Computed values

Y(NH3)(BH4)3 (space group Cmc21) by r²SCAN+rVV10 => energy above hull 8 meV/atom, cohesive energy 3.51 eV/atom, density 1.45 g/cm³